optB88-vdW//rev-vdW-DF2 predicts that the reaction C2* → 2 C* on Si-terminated C54-TiSi2(111) (remark: not checked against measurements; the surface itself rearranges) has a reaction energy (each species adsorbed separately) of -0.62 eV.

RPBE//rev-vdW-DF2 gives SiH3F* → SiH2F* + H* on the Si-terminated Mo5Si3(110) surface (remark: not checked against measurements) a reaction energy (each species adsorbed separately) of -0.69 eV.

HSE06-D3(BJ)//r²SCAN+rVV10 predicts that the reaction N-H* + SiMe3(NMe2) → N-SiMe3* + HNMe2 (SiMe3(NMe2) = (dimethylamino)trimethylsilane) on (0001) surface of β-Si3N4 bearing 6.0 Si-H bonds and 6.0 NH groups per square nanometer (simulation cell cross-section 1.50 nm²) (remark: not checked against measurements) has a reaction energy (from the separated reactants to the adsorbed products) of -0.31 eV, a reaction energy (from the separated reactants to the separated products) of 0.07 eV and a desorption energy of the gaseous product of 0.38 eV.

optB88-vdW//rev-vdW-DF2 predicts that the reaction Ta((CH3)3CN)(NH3)* → Ta((CH3)3CN)* + NH3* on N-terminated ε-TaN(10-11) (remark: this method puts whole depositions too far uphill) has a reaction energy (each species adsorbed separately) of -0.34 eV.

optB88-vdW//r²SCAN+rVV10 gives the reaction Mo(NtBu)2(NMe2)2 → Mo(NtBu)2(NMe2)* + NMe2* (Mo(NtBu)2(NMe2)2 = bis(tert-butylimido)bis(dimethylamido)molybdenum) at a full inhibitor layer of 3-hexyne (bound by hexyne → C6H9* + ½ H2; 3.4 per nm²), less one molecule per cell, on bare W(110) (1.48 nm² cell) (remark: not checked against measurements; a product has no bond to the surface, and might desorb; other bonds change too; the inhibitors move aside, over an unknown barrier) a reaction energy (from the separated reactants to the adsorbed products) of -0.13 eV.

r²SCAN+rVV10 predicts that the reaction Si-C + H2O → Si-OH + H-C of one molecule with one Si-C bond in hydrogenated amorphous silicon carbonitride (a-SiCN:H, 39 at.% H, Si36N22C28H54 cell) (for a single 1.89 Å bond selected for a low-lying final state, target Si attached to 1 H, 1 N and 2 C, leaving C to 1 H and 3 Si at 90°, 110° and 146° to the bond) (remark: this method missed its lab check on reaction energies; the glass is a bond-switching model) has a reaction energy (from the free gas and the empty glass, negative if favourable) of -2.16 eV.

RPBE//rev-vdW-DF2 predicts that the reaction CHCNCH* → CHCNC* + H* on Al/Ir-terminated IrAl(110) (remark: not checked against measurements) has a reaction energy (each species adsorbed separately) of 0.13 eV.

RPBE//rev-vdW-DF2 gives splitting of SiCl2CH3* into co-products CH3* and SiCl2* on the (111) face of nickel (remark: not checked against measurements) a reaction energy (each species adsorbed separately) of 0.25 eV.

rev-vdW-DF2 predicts that the reaction Ru(CH2CHCHCH)(PhEt)* → Ru(PhEt)* + CH2CHCHCH* on Ru(10-15) (PhEt: ethylbenzene) (remark: this method puts whole depositions too far uphill) has a reaction energy (each species adsorbed separately) of -0.05 eV.

RPBE//rev-vdW-DF2 gives SiH2Cl2* → SiH2Cl* + Cl* on the Si-terminated CoSi2(111) surface (remark: not checked against measurements) a reaction energy (each species adsorbed separately) of -0.40 eV.

rev-vdW-DF2 predicts that SiHF3* → SiF3* + H* on the Si-terminated TaSi2(10-12) surface (remark: not checked against measurements) has a reaction energy (each species adsorbed separately) of -0.66 eV.

r²SCAN+rVV10 predicts that the reaction H* + H* → H2(g) (recombinative desorption) at the two atoms of one dimer (Ge-H and Ge-H) on otherwise clean Si(001)-2×1 (2.36 nm² cell) (remark: not checked against measurements; other bonds change too; the surface rearranged as it relaxed) has a reaction energy (to the separated products) of 1.33 eV, a reaction energy (to the adsorbed products, before desorption) of 1.25 eV and a desorption energy of the gaseous product of 0.08 eV.

HSE06-D3(BJ)//r²SCAN+rVV10 gives the reaction Si-H* + Hacac → Si-acac* + H2 (Hacac = acetylacetone (enol)) on H/Si(100)-(2×1) at one H per dimer atom (simulation cell cross-section 1.18 nm²) (remark: not checked against measurements) a reaction energy (from the separated reactants to the adsorbed products) of -0.38 eV, a reaction energy (from the separated reactants to the separated products) of -0.29 eV and a desorption energy of the gaseous product of 0.09 eV.

RPBE//rev-vdW-DF2 gives *CH2CHCHC → *CHCHCHC + *H over Ir(211) (remark: not checked against measurements) a reaction energy (each species adsorbed separately) of -0.28 eV.

RPBE//rev-vdW-DF2 predicts that CH2C* → CH2* + C* on Al/Ni-terminated NiAl(110) (remark: not checked against measurements) has a reaction energy (each species adsorbed separately) of 1.04 eV.

rev-vdW-DF2 gives CH3CH2C* → CH3CHC* + H* on the Al-terminated Al3Ta(110) surface (remark: not checked against measurements) a reaction energy (each species adsorbed separately) of 0.46 eV.